First-principles data

cubic Sc2O3 in Ia-3, Zr on Sc's site next to Zr on Sc's site, charge -2, on the Sc site with 6 O at 2.08 to 2.16 Å, atom: Sc with 6 O at 2.11 to 2.23 Å, 3.3 Å from the defect / DFT (r2SCAN) / Bader charge of Sc (ground state) 1.90 e